Computed values

With SCAN+rVV10, we obtain for a (100)-oriented surface of calcium platinum oxide (Ca$_{2}$PtO$_{4}$) in Pbam (14.3 Å thin film) (remark: doubtful: it includes the strain energy of another functional's geometry) a surface energy of 2.22 J/m².

Calculations on a (010)-oriented surface of iron niobium oxide (FeNb$_{2}$O$_{6}$) in C2/m (7.5 Å thin film) with HSE yield a maximum atom-resolved spin moment of 3.560 Bohr magnetons.

With PET-OMat-S (machine-learned potential), we obtain for intermetallic Pt$_{10}$InGa$_{5}$ in P2/m a bulk modulus of 169 GPa.

Calculations on Na substituting for Zr (site 1 of 3) in HfZr3Sn2N2 in P3m1 (1 in 12) with GGA-PBEsol yield a near-Fermi-level density of states (DOS, window half-width ≈ 0.4 eV) of 0.441 states/eV per atom.

Calculations on Ca4Sn2N in I41/amd with DFT-LDA yield a near-Fermi-level density of states (DOS, window half-width ≈ 0.4 eV) of 0.468 states/eV per atom.

Calculations on BeZn$_{4}$Se$_{3}$Te$_{2}$ in Imm2 with HSE yield a heat of formation of -0.73 eV/atom.

Calculations on a (110)-oriented surface of intermetallic TaW$_{5}$Mo$_{4}$ in P4/mmm (4.5 Å thin film) with r²SCAN yield a surface energy of 3.16 J/m².

With rVV10, we obtain for the $\mathrm{Sc_{Hf}}$ defect (10-fold site) in hafnium telluride (Hf$_{3}$Te$_{2}$) in I4/mmm (1 of 15 replaced) a near-Fermi-level density of states (DOS, window half-width ≈ 0.4 eV) of 0.688 states/eV per atom.

Calculations on B substituting for Be in BeCN2 in I-42d (1 in 12) with r²SCAN+rVV10 yield a calculated largest spacing between adjacent energy levels near the Fermi level of 3.599 eV and a calculated energy of the lowest unoccupied state relative to the highest occupied state of 0.046 eV.

Calculations on intermetallic CoNi$_{5}$ in P2/m with MACE-MPA-0 (machine-learned potential) yield an atomic volume of 10.9 Å³/atom.

Calculations on intermetallic Fe$_{5}$Sn in P$\bar{3}$m1 with r²SCAN yield a near-Fermi-level density of states (DOS, window half-width ≈ 0.2 eV) of 0.524 states/eV per atom, a degree of spin polarisation around E$_{F}$ of -34.59 % and a maximum atom-resolved spin moment of 2.880 Bohr magnetons.

Calculations on PtPd4Cu4 in I4/mmm with r²SCAN+SOC yield a calculated band-gap energy of 0.00 eV.

Calculations on intermetallic Nb$_{2}$MoNi in P4/mmm with HSE12s yield a near-Fermi-level density of states (DOS, window half-width ≈ 0.4 eV) of 0.666 states/eV per atom.

With EAM (force field), we obtain for intermetallic Pd$_{8}$Ag in I4/mmm a bulk modulus of 183 GPa.

With r²SCAN, we obtain for Al$_{3}$In$_{5}$P$_{2}$Sb$_{6}$ in Pm a mixing enthalpy with respect to R3m Al$_{4}$PSb$_{3}$ and R3m In$_{4}$PSb$_{3}$ of 10.87 meV atom⁻¹.

With HSE12s, we obtain for the $\mathrm{Pd_{Si}}$ defect (9-fold site) in niobium silicide (Nb$_{5}$Si$_{3}$) in Fmmm (1 of 12 replaced) a near-Fermi-level density of states (DOS, window half-width ≈ 0.4 eV) of 0.292 states/eV per atom.